Simulation summary

Sn3Sc9N2 (P-3m1) by r2SCAN (remark: the magnetic order is undecided) → total magnetic moment per atom 0.29 μB per atom
SnCo6Sc12 (Im-3) by r2SCAN → bulk modulus K 78 GPa
Hg2SeS (P-4m2) by LDA → mean atomic volume 26.1 Å³/atom
HfFe6Ge6-type Mn6GdGe6 by r2SCAN → max. atomic moment 7.23 μB, μ0M 0.36 T, abs(P(EF)) 26 %, energy change from FM to the most stable non-FM ordering -48 meV per magnetic atom